Computed values

With rev-vdW-DF2, we obtain for CH adsorbed on Si-terminated tetragonal WSi2(112) precovered with 12.1 N per nm² (1.24 nm² cell) (remark: this method missed its lab check on clean surfaces; the surface itself rearranges; the layer rearranges into a higher form than its reference, and a lower one may exist; the layer has a lower arrangement that the search missed; may include a further rebuilding of the surface) a formation energy relative to CH$_{4}$(g) and H$_{2}$(g) of 0.99 eV and an adsorption energy difference from the bare surface (positive if weaker) of 0.22 eV.
Calculations on CH2CHCH2 adsorbed on Si-terminated NiSi2(111) precovered with 5.2 CH3 per nm² (1.15 nm² cell) with rev-vdW-DF2 (remark: this method missed its lab check on clean surfaces) yield a formation energy relative to CH$_{4}$(g) and H$_{2}$(g) of 2.64 eV and an adsorption energy difference from the bare surface (positive if weaker) of 0.45 eV.
Calculations on Me-amd adsorbed on Al-terminated Ni2Al3(10-11) (Me-amd: N,N'-dimethylacetamidinate) with r²SCAN+rVV10//rev-vdW-DF2 (remark: the same calculation in rev-vdW-DF2 missed its lab check) yield an energy of formation from CH$_{4}$(g), NH$_{3}$(g) and H$_{2}$(g) of 2.29 eV.
With rev-vdW-DF2, we obtain for the Hf(HCl)(NH)Cl$_{3}$ adsorbate on the Hf/N-terminated HfN(100) facet (remark: this method missed its lab check; some starts fell apart, so it may be short-lived) a formation energy referenced to solid Hf and gas-phase HCl, NH$_{3}$ and H$_{2}$ of -9.45 eV.
Calculations on cyclo[CCHCHCHCHCHCHCH] adsorbed on Al/Cu-terminated η2-CuAl(001) (axes b < c < a) with optB88-vdW//rev-vdW-DF2 (remark: the same calculation in rev-vdW-DF2 missed its lab check) yield a formation energy relative to CH$_{4}$(g) and H$_{2}$(g) of 8.71 eV.
With r²SCAN+rVV10//rev-vdW-DF2, we obtain for acac adsorbed on Al-terminated RuAl(100) precovered with 7.4 Al per nm² (1.61 nm² cell, acac: acetylacetonate) (remark: the same calculation in rev-vdW-DF2 missed its lab check on clean surfaces) an energy of formation from CH$_{4}$(g), H$_{2}$O(g) and H$_{2}$(g) of 2.89 eV.
With rev-vdW-DF2, we obtain for SiClCH3 on Co/Si-terminated CoSi2(110) (remark: this method missed its lab check) an E$_{form}$ using CH$_{4}$, SiH$_{4}$, HCl and H$_{2}$ gases as references of -1.41 eV.
With HISS, we obtain for a vacant Al site near the interface of Si$_{3}$N$_{4}$ on both polar faces of Al$_{0.25}$Ga$_{0.75}$N (1.4 Å into the Al0.25Ga0.75N from interface 2, the N face, (000-1), of Al0.25Ga0.75N against Si3N4, at a site bonded to 4 N, Fermi level at the VBM of Al0.25Ga0.75N, against fcc Al) (remark: one site in one model; includes a wider rearrangement of the stack; not converged with the cell's size; a hybrid's energy for a metal is a doubtful reference; not checked against measurements) a formation energy for a defect charge of -2 of 13.75 eV and a formation energy for a defect charge of -3 of 16.49 eV.
Calculations on F_i defect in amorphous In-Ga-Zn oxide, cation ratio In:Ga:Zn = 2:2:1 (site where it relaxes to a fluoride ion in the -1 charge state, d(F–Zn) = 2.00 Å, d(F–In) = 2.20, 2.47 Å, E$_{F}$ = E$_{C}$, μ_F = ½E(F$_{2}$)) with HISS (remark: a learned potential made the glass; not checked against measurements; one site in one model; includes a lasting rearrangement of the glass) yield an energy of formation for charge state -1 of -3.73 eV.
Calculations on Cp adsorbed on Cu(111) with RPBE//rev-vdW-DF2 (remark: the same calculation in rev-vdW-DF2 missed its lab check) yield a formation energy relative to CH$_{4}$(g) and H$_{2}$(g) of 6.96 eV.
With HSE06, we obtain for interstitial H near the interface of orthorhombic HfO2(100) on amorphous SiO2 (6.4 Å into the amorphous SiO2 from interface 1, bonded to 1 O at charge +1, bonded to 1 Si at charge -1, Fermi level at the VBM of orthorhombic HfO2, against H2 molecules) (remark: one site in one model; its depth differs with its charge; not checked against measurements) a formation energy for a defect charge of -1 of 6.02 eV.
Calculations on interstitial H near the interface of SiO2 on the polar faces of GaN (1.8 Å into the amorphous SiO2 from interface 1, the Ga face, (0001), of GaN against SiO2, bonded to 1 O at charge +1, bonded to 1 Si at charge -1, Fermi level at the VBM of GaN, against H2 molecules) with r²SCAN (remark: one site in one model; includes a wider rearrangement of the stack; the H stays a proton, with its electrons on the stack's own atoms; not checked against measurements) yield a formation energy for a defect charge of 0 of 1.52 eV.
With rev-vdW-DF2, we obtain for SiHI$_{2}$ adsorbed on Ni-terminated δ-Ni$_{2}$Si(100) (axes b < a < c) precovered with 5.7 CO per nm² (simulation cell of 1.05 nm² in the surface plane) (remark: this method missed its lab check on clean surfaces; the layer rearranges into a higher form than its reference, and a lower one may exist) an energy of formation from HI(g), SiH$_{4}$(g) and H$_{2}$(g) of -3.12 eV.
Calculations on interstitial F in amorphous In-Zn oxide (In:Zn = 1:2) (at a site where it rests at charge -1 as a fluoride ion, with F bonded to In at 2.21 Å, In at 2.23 Å, Zn at 2.33 Å, Fermi level at the conduction band minimum, against ½F2) with HSE06 (relaxed in HSE06) (remark: a learned potential made the glass; not checked against measurements; one site in one model) yield an energy of formation for charge state -1 of -2.97 eV.
Calculations on SiH3SiH2SiH2 adsorbed on Si-terminated C54-TiSi2(111) precovered with 1.7 C6H6 per nm² (1.82 nm² cell) with RPBE//rev-vdW-DF2 (remark: the same calculation in rev-vdW-DF2 missed its lab check on clean surfaces; an adsorbed state may be short-lived) yield a formation energy relative to SiH$_{4}$(g) and H$_{2}$(g) of 0.43 eV.
Calculations on CH3C(CH3)NCCH3 adsorbed on Al-terminated NiAl(100) with RPBE//rev-vdW-DF2 (remark: the same calculation in rev-vdW-DF2 missed its lab check) yield an energy of formation from CH$_{4}$(g), NH$_{3}$(g) and H$_{2}$(g) of 5.34 eV.
With HSE06, we obtain for hydrogen interstitial near the heterointerface of an amorphous Al$_{2}$O$_{3}$ film on amorphous SiO$_{2}$ (2.6 Å from interface 1 in a-Al$_{2}$O$_{3}$, bonded to 1 O for q = +1 and to 2 Al for q = -1, E$_{F}$ at the VBM of a-Al$_{2}$O$_{3}$, relative to H$_{2}$ molecules) (remark: one site in one model; its depth differs with its charge; not checked against measurements) a formation energy for a defect charge of -1 of 4.11 eV.
Calculations on copper interstitial near the heterointerface of an amorphous Al$_{2}$O$_{3}$ film on amorphous InGa$_{3}$Zn$_{2}$O$_{8}$ (1.0 Å into the amorphous InGa3Zn2O8 from interface 2, bonded to 4 O at charge +3, bonded to 2 O at charge +1, Fermi level at the VBM of amorphous InGa3Zn2O8, against fcc Cu) with HSE06 (remark: one site in one model; includes a wider rearrangement of the stack; a hybrid's energy for a metal is a doubtful reference; not checked against measurements) yield a formation energy for a defect charge of +1 of -1.71 eV.
With RPBE//rev-vdW-DF2, we obtain for SiH$_{3}$ adsorbed on I-precovered (5.2 nm⁻²) Si-terminated NbSi$_{2}$(10-12) (simulation cell of 1.53 nm² in the surface plane) (remark: the same calculation in rev-vdW-DF2 missed its lab check on clean surfaces; the layer rearranges into a higher form than its reference, and a lower one may exist; an adsorbed state may be short-lived) a formation energy relative to SiH$_{4}$(g) and H$_{2}$(g) of -0.12 eV and an adsorption energy difference from the bare surface (positive if weaker) of 0.29 eV.
With rev-vdW-DF2, we obtain for CH$_{3}$O(ads) on Rh(111) with an initial acetylacetonate coverage of 1.3 per nm² (1.57 nm² cell, acac: acetylacetonate) (remark: this method missed its lab check on clean surfaces) an energy of formation from CH$_{4}$(g), H$_{2}$O(g) and H$_{2}$(g) of 0.82 eV.
Calculations on TaF adsorbed on F-precovered (8.6 nm⁻²) Al-terminated Al$_{3}$Ta(110) (simulation cell of 1.4 nm² in the surface plane) with r²SCAN+rVV10//rev-vdW-DF2 (remark: the same calculation in rev-vdW-DF2 missed its lab check on clean surfaces; the surface itself rearranges; the layer rearranges into a higher form than its reference, and a lower one may exist) yield a formation energy relative to Ta(s), HF(g) and H$_{2}$(g) of 0.36 eV and an adsorption energy difference from the bare surface (positive if weaker) of 0.59 eV.
Calculations on O_i near the SiO$_{2}$/Al$_{0.25}$Ga$_{0.75}$N interface, both polar faces of Al$_{0.25}$Ga$_{0.75}$N (2.4 Å into the Al0.25Ga0.75N from interface 2, the N face, (000-1), of Al0.25Ga0.75N against SiO2, bonded to 2 Al + 2 Ga at charge +2, bonded to 2 Al + 1 Ga at charge -2, Fermi level at the VBM of Al0.25Ga0.75N, against O2 molecules) with r²SCAN (remark: one site in one model; not checked against measurements) yield a formation energy for a defect charge of 0 of 0.40 eV and a formation energy for a defect charge of -1 of 2.59 eV.
Calculations on a near-interface C_Si defect in SiO$_{2}$/4H-SiC(1-100) (1.3 Å into the 4H-SiC from interface 2, at a site bonded to 3 C + 1 O, Fermi level at the VBM of 4H-SiC, against graphite and Si) with r²SCAN (remark: one site in one model; includes a wider rearrangement of the stack; its rebonding leaves an atom further out short of a bond; not checked against measurements) yield a formation energy for a defect charge of +2 of 6.87 eV.
With RPBE//rev-vdW-DF2, we obtain for H adatom on Ru(10-15) precovered with 7.4 CH$_{3}$ per nm² (simulation cell of 1.35 nm² in the surface plane) (remark: the same calculation in rev-vdW-DF2 missed its lab check on clean surfaces) a H$_{2}$(g)-referenced formation energy of -0.25 eV and an adsorption energy difference from the bare surface (positive if weaker) of 0.28 eV.